MoO2Cl2 adsorbed on a full inhibitor layer of 2,2,6,6-tetramethyl-3,5-heptanedione (enol) (bound by Hthd + OH* → C11H19O2* + H2O; 1.4 per nm²) on amorphous SiO₂ film surface with an areal OH density of 4.1/nm² (1.45 nm² cell) was studied in r²SCAN+rVV10 (remark: not checked against measurements; one patch of a glass that a learned potential made; the reference layer relaxed to a lower form; the slab has a lower form), where its molecular adsorption energy (negative if bound) equals -0.62 eV.